DFT results

At the transition-state theory on r2SCAN+rVV10 level, the reaction MoH(C5H5)2* + H2 → MoH2(C5H5)* + CpH on TiN(111), with a full layer of O in the places of the next N, and H on one O in three, carrying the product of O-H* + MoCp2H2 → O-MoH(C5H5)2* + H2 (at a gas pressure of 10 Pa, in a 0.93 nm² simulation cell) (remark: not checked against measurements; from a constrained structure, not a true saddle; the precursor's own reaction is doubtful; the reference surface relaxed to a lower form; with estimated vibrations) shows a log10 of the prefactor of the reaction from the adsorbed state in s⁻¹ at 250 °C of 11.1 and a log10[k(250 °C)/s⁻¹] for the adsorbed precursor state reacting of -0.1. At the r2SCAN+rVV10 level, tetrakis(dimethylamido)hafnium adsorbed on a full inhibitor layer of (dimethylamino)trimethylsilane (bound by SiMe3(NMe2) → SiC3H9* + C2H6N*; 1.1 per nm²) on Ru(0001), with a quarter layer of O in hcp hollows (2×2) (1.76 nm² cell) shows a d_min(Hf_molecule–H_inhibitor) of 3.10 Å, a z-position of the precursor Hf relative to the top heavy atom of the undisturbed layer of 1.9 Å and a total Bader charge of the adsorbed molecule of 0.01 e. At the optB88-vdW//r2SCAN+rVV10 level, the reaction MoF6 → MoF5* + F* at a full inhibitor layer of aniline (bound by aniline → C6H6N* + ½ H2; 2.7 per nm²), less one molecule per cell, on clean tungsten (110) surface (in-plane cell area 1.48 nm²) (remark: not checked against measurements) shows a ΔEr for forming the adsorbed products from the non-interacting reactants of -4.35 eV. According to ωB97M-V//r2SCAN+rVV10, SiH2I2 adsorbed on a full inhibitor layer of (dimethylamino)trimethylsilane (bound by SiMe3(NMe2) + H* → SiC3H9* + C2H7N; 2.8 per nm²), less one molecule per cell, on amorphous SiO2 film surface with an areal OH density of 4.1/nm² (in-plane cell area 1.45 nm²) (remark: not checked against measurements; one patch of a glass that a learned potential made; the slab has a lower form) has an adsorption energy for molecular (undissociated) adsorption, negative if favourable of -0.60 eV. According to ωB97M-V//r2SCAN+rVV10, the reaction Si(nPr)Cl3 → Si(nPr)Cl2* + Cl* (Si(nPr)Cl3 = trichloro(propyl)silane) on amorphous HfO2 film surface with an areal OH density of 6.7/nm² (in-plane cell area 1.19 nm²) (remark: not checked against measurements; one patch of a glass that a learned potential made; other bonds change too) has a ΔEr for forming the adsorbed products from the non-interacting reactants of -1.85 eV. According to transition-state theory on r2SCAN+rVV10, the reaction Ru(chd)(CO)3 → Ru(chd)(CO)2* + CO* (Ru(chd)(CO)3 = tricarbonyl(1,3-cyclohexadiene)ruthenium) at a full inhibitor layer of 3-hexyne (bound by hexyne → C6H9* + ½ H2; 2.7 per nm²) on clean copper (111) surface (at a gas pressure of 10 Pa, in a 1.48 nm² simulation cell) (remark: not checked against measurements; the product can fall back, so it assumes a further step that takes 1 s; with estimated vibrations) has a log10(net TOF / s⁻¹) at 150 °C, without competing reactions of -15.3, a log10(net TOF / s⁻¹) at 250 °C, without competing reactions of -15.0 and a log10(net TOF / s⁻¹) at 350 °C, without competing reactions of -14.9.